Calculated properties

A Zn atom (bonded to 4 O; 3.56 Å from the defect) at an O vacancy holding one H (charge -1; as H on metal; the missing O was bonded to 2 In, 1 Ga and 1 Zn; nearest metals Zn at 1.9 Å, Ga at 2.0 Å, In at 2.6 Å, In at 2.8 Å and Ga at 3.2 Å) in InGaZnO4 (amorphous, low density, 5.53 g/cm³) was studied in LAK on r2SCAN geometries (remark: such values missed their lab check; a learned potential made the glass; metals trap two of the electrons, and in HSE06 such forms are almost never as stable as charge +1), where its ⁶⁷Zn NMR quadrupolar coupling parameter C_Q equals 21.5 MHz.
Within LAK on r2SCAN geometries, a Zn atom (bonded to 4 O; to 5 O without the defect; 2.60 Å from the defect) at an O vacancy holding one H (charge +1; as H on metal; the missing O was bonded to 2 In and 2 Zn; nearest metals Zn at 1.8 Å, In at 2.2 Å, In at 2.4 Å, Zn at 2.6 Å and Zn at 3.0 Å) in amorphous In-Zn-O with In:Zn = 1:3 (remark: such values missed their lab check; a learned potential made the glass) is found to have a ⁶⁷Zn NMR quadrupolar coupling parameter C_Q of 23.4 MHz.
A Zn atom (bonded to 5 O; 3.70 Å from the defect) at an O vacancy (charge +2; the missing O was bonded to 1 In, 1 Ga and 2 Zn; nearest metals In at 2.2 Å, Zn at 2.6 Å, Zn at 2.8 Å, Ga at 2.9 Å and Zn at 3.0 Å) in amorphous indium gallium zinc oxide with an atomic ratio of In:Ga:Zn = 5:1:6 was studied in LAK on r2SCAN geometries (remark: such values missed their lab check; a learned potential made the glass; the structure isn't a minimum in HSE06), where its ⁶⁷Zn NMR quadrupolar coupling parameter C_Q equals 14.1 MHz.
A Zn atom (bonded to 4 O at 1.94 to 2.14 Å) in amorphous indium gallium zinc oxide with an atomic ratio of In:Ga:Zn = 1:1:4 (defect-free, quenched sample 2) was studied in r2SCAN (remark: such values missed their lab check; a learned potential made the glass), where its ⁶⁷Zn NMR quadrupolar coupling parameter C_Q equals 33.2 MHz and its electric-field-gradient (EFG) asymmetry η equals 0.40.
Within LAK on r2SCAN geometries, a Zn atom (bonded to 4 O; 3.09 Å from the defect) at interstitial H (charge +1; as a hydroxyl; nearest metals Zn at 2.3 Å, Ga at 2.4 Å, Ga at 2.7 Å, Zn at 2.9 Å and Zn at 3.1 Å) in amorphous indium gallium zinc oxide with an atomic ratio of In:Ga:Zn = 1:1:2 (remark: such values missed their lab check; a learned potential made the glass; includes a lasting rearrangement of the glass) is found to have a ⁶⁷Zn NMR quadrupolar coupling parameter C_Q of 20.2 MHz.
A Zn atom (bonded to 4 O; 3.54 Å from the defect) at an O vacancy (charge +2; the missing O was bonded to 2 In, 1 Ga and 1 Zn; nearest metals In at 2.3 Å, In at 2.3 Å, Zn at 2.5 Å, Ga at 2.9 Å and In at 3.3 Å) in amorphous In-Ga-Zn oxide (In:Ga:Zn = 5:1:3) was studied in LAK on r2SCAN geometries (remark: such values missed their lab check; a learned potential made the glass; the structure isn't a minimum in HSE06; includes a lasting rearrangement of the glass), where its ⁶⁷Zn NMR quadrupolar coupling parameter C_Q equals 26.8 MHz.
A Zn atom (bonded to 4 O at 1.92 to 2.09 Å) in amorphous In-Zn-O with In:Zn = 1:1 (defect-free, quenched sample 4) was studied in r2SCAN with semicore states (remark: such values missed their lab check; a learned potential made the glass), where its ⁶⁷Zn NMR quadrupolar coupling parameter C_Q equals -23.7 MHz.
Within r2SCAN, a Zn atom (bonded to 4 O; 3.56 Å from the defect) at an O vacancy (charge +2; the missing O was bonded to 2 In and 2 Ga; nearest metals In at 2.2 Å, In at 2.5 Å, Ga at 2.5 Å, Ga at 2.6 Å and In at 3.0 Å) in amorphous In-Ga-Zn oxide (In:Ga:Zn = 2:1:1) (remark: such values missed their lab check; a learned potential made the glass; includes a lasting rearrangement of the glass) is found to have a ⁶⁷Zn NMR quadrupolar coupling parameter C_Q of 14.3 MHz and an electric-field-gradient (EFG) asymmetry η of 0.16.
Within r2SCAN, a Zn atom (bonded to 4 O; 3.92 Å from the defect) at an O vacancy holding one H (charge +1; as H on metal; the missing O was bonded to 3 In and 1 Zn; nearest metals Zn at 1.7 Å, In at 2.2 Å, In at 2.5 Å, In at 2.6 Å and In at 3.4 Å) in amorphous indium gallium zinc oxide with an atomic ratio of In:Ga:Zn = 3:1:2 (remark: such values missed their lab check; a learned potential made the glass; includes a lasting rearrangement of the glass) is found to have a ⁶⁷Zn NMR quadrupolar coupling parameter C_Q of -14.3 MHz and an electric-field-gradient (EFG) asymmetry η of 0.81.
Within HSE06 on r2SCAN geometries, a Zn atom (bonded to 4 O; 2.74 Å from the defect) at interstitial H (charge -1; as a hydroxyl; nearest metals Zn at 2.4 Å, Zn at 2.4 Å, Zn at 2.6 Å, Zn at 2.7 Å and In at 2.7 Å) in amorphous indium gallium zinc oxide with an atomic ratio of In:Ga:Zn = 1:3:6 (remark: such values missed their lab check; a learned potential made the glass; it may ionize in a larger cell; metals trap two of the electrons, and in HSE06 such forms are almost never as stable as charge +1) is found to have a ⁶⁷Zn NMR quadrupolar coupling parameter C_Q of 34.6 MHz.
A Zn atom (neighbours O at 1.98, 2.06, 2.09 and 2.19 Å; H at 1.81 Å; nearest metal In at 3.15 Å; 1.81 Å from the defect) at interstitial H (charge -1; as H on metal; nearest metals Zn at 1.8 Å, In at 1.9 Å, Ga at 2.9 Å, Zn at 3.1 Å and In at 3.1 Å) in amorphous indium gallium zinc oxide with an atomic ratio of In:Ga:Zn = 3:2:1 was studied in r2SCAN (remark: such values missed their lab check; a learned potential made the glass; usually not the lowest form at this charge; the sign means little, as η is near 1), where its ⁶⁷Zn NMR quadrupolar coupling parameter C_Q equals -6.0 MHz and its electric-field-gradient (EFG) asymmetry η equals 0.93.
Within HSE06 on r2SCAN geometries, a Zn atom (bonded to 4 O at 1.92 to 2.04 Å) in amorphous In-Ga-Zn oxide (In:Ga:Zn = 4:2:3) (defect-free, quenched sample 1) (remark: such values missed their lab check; a learned potential made the glass) is found to have a ⁶⁷Zn NMR quadrupolar coupling parameter C_Q of 17.2 MHz.
Within LAK on r2SCAN geometries, a Zn atom (bonded to 4 O; 3.57 Å from the defect) at an O vacancy holding one H (charge +1; as H on metal; the missing O was bonded to 3 In; nearest metals In at 2.1 Å, In at 2.2 Å, In at 2.9 Å, In at 3.5 Å and Zn at 3.6 Å) in amorphous In-Zn-O with In:Zn = 1:5 (remark: such values missed their lab check; a learned potential made the glass) is found to have a ⁶⁷Zn NMR quadrupolar coupling parameter C_Q of 15.9 MHz.
A Zn atom (neighbours O at 1.94, 1.96 and 2.24 Å; H at 1.59 Å; nearest metal Ga at 2.91 Å; 1.59 Å from the defect) at interstitial H (charge -1; as H on metal; nearest metals Zn at 1.6 Å, Ga at 1.8 Å, In at 3.1 Å, Ga at 3.2 Å and Ga at 3.2 Å) in amorphous indium gallium zinc oxide with an atomic ratio of In:Ga:Zn = 1:2:1 was studied in HSE06 on r2SCAN geometries (remark: such values missed their lab check; a learned potential made the glass; usually not the lowest form at this charge), where its ⁶⁷Zn NMR quadrupolar coupling parameter C_Q equals 37.0 MHz and its electric-field-gradient (EFG) asymmetry η equals 0.29.
A Zn atom (bonded to 4 O; 2.46 Å from the defect) at interstitial H (charge +1; as a hydroxyl; nearest metals Zn at 2.5 Å, Zn at 2.5 Å, In at 2.7 Å, Zn at 2.7 Å and In at 3.0 Å) in amorphous indium gallium zinc oxide with an atomic ratio of In:Ga:Zn = 2:1:3 was studied in HSE06 on r2SCAN geometries (remark: such values missed their lab check; a learned potential made the glass), where its ⁶⁷Zn NMR quadrupolar coupling parameter C_Q equals 15.4 MHz.
A Zn atom (bonded to 4 O at 1.92 to 2.22 Å) in amorphous indium gallium zinc oxide with an atomic ratio of In:Ga:Zn = 1:3:2 (defect-free, quenched sample 7) was studied in r2SCAN (remark: such values missed their lab check; a learned potential made the glass), where its ⁶⁷Zn NMR quadrupolar coupling parameter C_Q equals 35.9 MHz and its electric-field-gradient (EFG) asymmetry η equals 0.37.
Within LAK on r2SCAN geometries, a Zn atom (neighbours O at 1.92, 1.97 and 2.00 Å; H at 1.67 Å; nearest metal Zn at 2.97 Å; 1.67 Å from the defect) at an O vacancy holding one H (charge +1; as H on metal; the missing O was bonded to 4 Zn; nearest metals Zn at 1.7 Å, Zn at 2.1 Å, Zn at 2.8 Å, Zn at 3.2 Å and Zn at 3.6 Å) in amorphous Ga-Zn-O with Ga:Zn = 1:5 (remark: such values missed their lab check; a learned potential made the glass; includes a lasting rearrangement of the glass) is found to have a ⁶⁷Zn NMR quadrupolar coupling parameter C_Q of 11.2 MHz and an electric-field-gradient (EFG) asymmetry η of 0.64.
Within HSE06 on r2SCAN geometries, a Zn atom (bonded to 4 O; to 5 O without the defect; 3.75 Å from the defect) at an O vacancy holding one H (charge -1; as H on metal; the missing O was bonded to 1 In and 3 Zn; nearest metals In at 1.9 Å, Zn at 1.9 Å, Zn at 2.3 Å, Zn at 2.4 Å and Zn at 3.6 Å) in amorphous In-Zn-O with In:Zn = 1:2 (remark: such values missed their lab check; a learned potential made the glass; it may ionize in a larger cell; metals trap two of the electrons, and in HSE06 such forms are almost never as stable as charge +1) is found to have a ⁶⁷Zn NMR quadrupolar coupling parameter C_Q of 34.4 MHz.